When an O atom (neighbours Ga at 1.86 Å (which has 4 O), Zn at 1.95 Å (4 O), In at 2.09 Å (4 O)) in amorphous InGaZnO4 (cooled at 270 K/ps) (defect-free, quenched sample 2, 1 eV broadening, energy scale calibrated to ZnO's measured peak) is calculated with LAK with a full core hole on r2SCAN geometries (remark: not checked against measurements; a learned potential made the glass), the peak cross-section of the O K-edge absorption (the only peak) is 1.33 Mb.

We ran r2SCAN with half a core hole on an O atom (of a hydroxyl; neighbours Zn at 2.03 Å (which has 4 O), Zn at 2.05 Å (5 O), In at 2.26 Å (5 O); H at 0.979 Å; 0.98 Å from the defect) at interstitial H (charge +1; as a hydroxyl; nearest metals Zn at 2.3 Å, Zn at 2.4 Å, Zn at 2.4 Å, In at 2.5 Å and Ga at 3.0 Å) in amorphous In-Ga-Zn oxide (In:Ga:Zn = 4:2:3) (1 eV broadening, energy scale calibrated to ZnO's measured peak) (remark: not checked against measurements; a learned potential made the glass) and found that its peak cross-section of the O K-edge absorption (the only peak) is 1.61 Mb.

When an O atom (of a hydroxyl; neighbours Zn at 1.98 Å (which has 4 O), In at 2.06 Å (5 O); H at 0.985 Å; 0.99 Å from the defect) at interstitial H (charge +1; as a hydroxyl; nearest metals Zn at 2.3 Å, Ga at 2.5 Å, Zn at 2.5 Å, In at 2.6 Å and Zn at 2.9 Å) in amorphous oxide with a metal composition of In:Ga:Zn = 1:1:4 (broadened by 1 eV, energy scale aligned to the experimental peak of ZnO) is calculated with LAK with a full core hole on r2SCAN geometries (remark: not checked against measurements; a learned potential made the glass; includes a lasting rearrangement of the glass), the peak cross-section of the O K-edge absorption (1st of 2 peaks) is 0.92 Mb and the peak cross-section of the O K-edge absorption (2nd of 2 peaks) is 1.15 Mb.

When an O atom (neighbours Ga at 1.85 Å (which has 4 O), Zn at 1.90 Å (4 O), Ga at 2.09 Å (5 O); 3.48 Å from the defect) at an O vacancy (charge +2; the missing O was bonded to 3 Ga; nearest metals Ga at 1.7 Å, Ga at 1.9 Å, Zn at 3.1 Å, Zn at 3.3 Å and Ga at 3.4 Å) in amorphous In-Ga-Zn oxide (In:Ga:Zn = 1:3:2) (1 eV broadening, energy scale calibrated to ZnO's measured peak) is calculated with r2SCAN with half a core hole (remark: not checked against measurements; a learned potential made the glass; includes a lasting rearrangement of the glass), the peak cross-section of the O K-edge absorption (1st of 3 peaks) is 0.90 Mb, the peak cross-section of the O K-edge absorption (2nd of 3 peaks) is 1.18 Mb and the peak cross-section of the O K-edge absorption (3rd of 3 peaks) is 0.52 Mb.

When an O atom (of a hydroxyl; neighbours In at 2.17 Å (which has 5 O), In at 2.34 Å (6 O), In at 2.59 Å (7 O); H at 0.980 Å; 0.98 Å from the defect) at interstitial H (charge +1; as a hydroxyl; nearest metals In at 2.7 Å, In at 2.7 Å, In at 2.9 Å, Ga at 2.9 Å and In at 3.0 Å) in amorphous indium gallium oxide with an atomic In:Ga ratio of 1:1 (broadened by 1 eV, energy scale aligned to the experimental peak of ZnO) is calculated with r2SCAN with half a core hole (remark: not checked against measurements; a learned potential made the glass), the peak cross-section of the O K-edge absorption (1st of 2 peaks) is 0.92 Mb and the peak cross-section of the O K-edge absorption (2nd of 2 peaks) is 1.70 Mb.

We ran r2SCAN with a full core hole on an O atom (neighbours Zn at 1.96 Å (which has 4 O), Zn at 1.98 Å (4 O), Zn at 2.00 Å (4 O), Zn at 2.00 Å (4 O)) in amorphous indium zinc oxide with an atomic In:Zn ratio of 1:3 (non-defective cell, melt-quench realization 4, spectrum broadened by 1 eV, photon energies calibrated using the experimental ZnO peak) (remark: not checked against measurements; a learned potential made the glass) and found that its peak cross-section of the O K-edge absorption (1st of 4 peaks) is 1.10 Mb, its peak cross-section of the O K-edge absorption (2nd of 4 peaks) is 0.48 Mb, its peak cross-section of the O K-edge absorption (3rd of 4 peaks) is 0.42 Mb and its peak cross-section of the O K-edge absorption (4th of 4 peaks) is 0.37 Mb.

We ran r2SCAN with half a core hole on an O atom (neighbours Ga at 1.81 Å (which has 4 O), Ga at 1.92 Å (5 O), In at 2.18 Å (6 O)) in amorphous oxide with a metal composition of In:Ga:Zn = 2:2:1 (non-defective cell, melt-quench realization 1, spectrum broadened by 1 eV, photon energies calibrated using the experimental ZnO peak) (remark: not checked against measurements; a learned potential made the glass) and found that its peak cross-section of the O K-edge absorption (1st of 2 peaks) is 1.39 Mb and its peak cross-section of the O K-edge absorption (2nd of 2 peaks) is 0.49 Mb.

When an O atom (neighbours In at 2.12 Å (which has 6 O), In at 2.12 Å (6 O), In at 2.13 Å (6 O)) in am-In2O3 (non-defective cell, melt-quench realization 4, spectrum broadened by 1 eV, photon energies calibrated using the experimental ZnO peak) is calculated with r2SCAN with a full core hole (remark: not checked against measurements; a learned potential made the glass), the peak cross-section of the O K-edge absorption (1st of 3 peaks) is 1.12 Mb, the peak cross-section of the O K-edge absorption (2nd of 3 peaks) is 0.71 Mb and the peak cross-section of the O K-edge absorption (3rd of 3 peaks) is 0.69 Mb.